DFT-r2SCAN run on O vacancy close to the Si(001)/HfO2 interface, 2.7 Å into the amorphous HfO2 from interface 1, the upper (001) face of Si against HfO2, total charge 0, reaction: the O vacancy + H2 → 2 H on its cations (remark: one path at one site in one model; the start was held apart, and is no minimum; the H2 is bound to the site; a doubtful saddle; no saddle lies above both ends; only H's modes are counted; not checked against measurements) finished: ZPE correction to the forward barrier (H) = 0.000 eV, ZPE(TS) − ZPE(initial state), D isotope = 0.000 eV, zero-point shift of the backward barrier, protium = 0.029 eV, ΔZPE‡_rev (D) = 0.020 eV, zero-point energy contribution to ΔE of reaction, with hydrogen = -0.029 eV, reaction ZPE change, products minus reactants, with D = -0.020 eV